{"compound": "free-standing HfO2 slab (parent phase: polar orthorhombic Pca21, orientation: (011), cation layers: 8)", "system": "polar c axis, coverage of 2 H2O per 37 Å² on each face", "method": "r²SCAN+rVV10", "remark": "not checked against measurements", "layer-averaged cation Bader charge (cation layer 7, numbered from the positive face of the polarisation) [e]": 2.65, "layer-averaged cation Bader charge (cation layer 8, numbered from the positive face of the polarisation) [e]": 2.66}
{"compound": "amorphous InGaZnO4 surface bearing 6.9 OH groups per nm²", "system": "bis(ethylcyclopentadienyl)ruthenium adsorbed on a full inhibitor layer of butanethiol (bound by BuSH + OH* → C4H9S* + H2O; 5.2 per nm²), 1.16 nm² surface unit cell", "method": "HSE06-D3(BJ)//r²SCAN+rVV10", "remark": "not checked against measurements; one patch of a glass that a learned potential made; the slab has a lower form", "adsorption energy of the intact molecule, negative when bound [eV]": -0.71}
{"compound": "COS on an initially clean (110) surface of NiAl", "system": "coverage 1.08 per nm², reacted: split into CO (on Ni) and S (on Al and Ni), 1 S-C bond opened", "method": "rev-vdW-DF2", "remark": "the same calculation in r2SCAN+rVV10 missed its lab check; other products may be lower", "energy change on reactive adsorption of the gas-phase molecule (negative if exothermic) [eV]": -2.43}
{"compound": "diamond cubic elemental silicon", "system": "Sc at an interstitial site, net magnetization 0 μB (q = +3), 1 μB (q = +2)", "method": "HSE06", "remark": "such values missed their lab check", "E(q = +3, R_eq of q = +2) − E(q = +3, R_eq of q = +3) [eV]": 0.06, "Huang–Rhys factor in charge state +3, starting from the geometry of charge state +2": 2.0, "effective mode energy in charge state +3, one-dimensional +3/+2 configuration coordinate [meV]": 30, "E(q = +2, R_eq of q = +3) − E(q = +2, R_eq of q = +2) [eV]": 0.06, "Huang–Rhys factor in charge state +2, starting from the geometry of charge state +3": 2.0, "effective mode energy in charge state +2, one-dimensional +3/+2 configuration coordinate [meV]": 30}